Calculated properties

compound, space group, theory, result, experimental value
scandium copper germanide (ScCuGe), #186, r2SCAN, formation energy -0.7 eV per atom, -
K16ZrPb12O4, P-43n, r2SCAN+rVV10, formation energy -0.8 eV per atom, -
NaZnSb (sodium zinc antimonide), #129, r2SCAN+rVV10, mean absorption of a small sphere in water from 400 to 700 nm 5.1 μm² per μm³, -
NaTi2(AsO4)3, #167, r2SCAN, density 3.52 g/cm³; energy above competing phases -11 meV/atom; cohesive energy 5.02 eV/atom, -
Sn5S2Br6, C2/m, HSE06, calculated least direct gap 2.06 eV, -
GeSi2N4, #227, r2SCAN, depth of absorption at 30.4 nm by TDDFT 23.6 nm; depth of absorption at 58.4 nm by TDDFT 5.3 nm; reflectance at 30.4 nm by TDDFT 1.49 %; reflectance at 58.4 nm by TDDFT 39.2 %, -
K2GeO2S, #12, HSE06, calculated least direct gap 4.29 eV, -
rubidium copper titanium selenide (Rb2Cu2TiSe4), #72, r2SCAN+rVV10, calculated least direct gap 1.27 eV, -
Rb2LuSi4O10F, #11, r2SCAN, density 3.85 g/cm³; energy above competing phases -44 meV/atom; cohesive energy 6.12 eV/atom, -
YPO4, I41/a, r2SCAN, density 4.70 g/cm³; energy above competing phases 67 meV/atom; cohesive energy 6.38 eV/atom, "YPO4 (xenotime, I41/amd): density 4.25 g/cm³"
Ti4Ru5Sb2, P-3m1, r2SCAN, volume 16 Å³ per atom, -
LaSiH, Cmcm, r2SCAN, phonon-limited resistivity at 300 K 34 μΩ cm, -
intermetallic RbSnBi, #187, r2SCAN+rVV10, density 5.71 g/cm³; energy above competing phases 14 meV/atom; cohesive energy 2.62 eV/atom; states at Fermi level 0.01 per eV per atom, -
yellow-phase cesium tin triiodide, #62, r2SCAN+rVV10, density 4.84 g/cm³; energy above competing phases -22 meV/atom; cohesive energy 2.79 eV/atom, -
ZrV2O6F2, #12, r2SCAN, electronic permittivity 3.82, -
TlIn5S6, P21/m, r2SCAN+rVV10, magnetic moment 0.0 μB per atom, -